DFT results

Within hybrid DFT (HSE06), In interstitial near the amorphous Al2O3/amorphous InGa3Zn2O8 interface (3.8 Å into the amorphous InGa3Zn2O8 from interface 1, bonded to 5 O at charge +3) (remark: one site in one model; shallow levels aren't counted; includes a wider rearrangement of the stack; the defect moves or rebonds away from this site) is found to have a charge state stable throughout the band gap of amorphous InGa3Zn2O8 of 3 e.